Computed values

Mo4Al (space group I4/m) by LDA => density of states within about 0.2 eV of the Fermi level 0.575 states/eV per atom